DFT results

At the r²SCAN level, intermetallic Pt₂AgCu₄Al₃ [Cm, #8] shows a mean density of states in a window of roughly ±0.2 eV centred on EF of 0.372 states/eV per atom.
At the PBE level, TaNbN2 [Amm2] shows a heat of formation of -1.17 eV/atom.
At the PBEsol level, C substituting for N (site 1 of 2) in TaNbN [P31m] (1 in 9) shows a substitution energy E_sub of 1.22 eV.
According to PBE, neutral antisite P on the Ga sublattice (PGa) (site 2 of 4) in Al2 Ga4 N3 P3 [P3m1, #156] (periodic cell with 36 atoms) has a net spin magnetisation per cell of 0.091 μB and a maximum site-projected spin moment of 0.017 μB.